formula  symmetry  theory  result
NiAgCuAl5  No. 156  M06-SX  density of states N(E) averaged over approximately E_F ± 0.2 eV 0.186 states/eV per atom
HfNbSe3Te  No. 6  r2SCAN+rVV10  formation energy -1.1 eV atom⁻¹
InCoS2  No. 166  MACE-MPA-0 (machine-learned potential)  mean atomic volume 19 A^3/atom
CuAgAl2S3Te  Cm  HSE06  mean atomic volume 22 A^3/atom